Task: estimate the r²SCAN result for trigonal Ni₂Sn₅ (P-3m1, No. 164).
Answer: formation enthalpy -0.05 eV/atom

Q: What does r2SCAN+U give for monoclinic CuNi₄O₅ (C2/m, No. 12)?
A: The shear modulus μ is 93 GPa and the Young's modulus is 242 GPa.